Computed values

| compound | symmetry | system | method | remark | quadrupolar coupling constant χ of oxygen-17 [MHz] | EFG asymmetry (Vxx − Vyy)/Vzz |
|---|---|---|---|---|---|---|
| monoclinic HfO2 | P21/c | Ti_Hf-S_O, charge -2, spin 1, on the O site with 3 Hf at a mean 2.08 Å, about C1 symmetry, nucleus: O with 3 Hf at 2.10 to 2.15 Å and 1 Ti at 2.22 Å, 2.22 Å from the atom with the most spin | hybrid DFT (HSE06) | the sign means little, as η is near 1 | 0.86 | 0.90 |